Simulation summary

At the r2SCAN meta-GGA level, substitutional N on the O site in amorphous In-Ga-O (In:Ga = 1:5) (remark: a learned potential made the glass; not checked against measurements, and a related check on crystals missed) shows a transition energy E(+1/-1), standard deviation over sites of 0.33 eV and a site-to-site standard deviation of the charge transition level ε(+1/-1) relative to the VBM of 0.30 eV.

According to HISS, missing O atom with 2 F atoms added, near the boundary of monoclinic HfO2(001) on amorphous SiO2 (defect depth 1.5 Å from interface 1, host m-HfO2) (remark: one site in one model; a lower state of another sort isn't counted; not checked against measurements) has a binding energy (positive if bound) relative to 2 free F atoms (Fermi level at the VBM of monoclinic HfO2) of 4.07 eV and a binding energy (positive if bound) relative to 2 free F atoms (Fermi level at mid-gap of monoclinic HfO2) of 10.58 eV.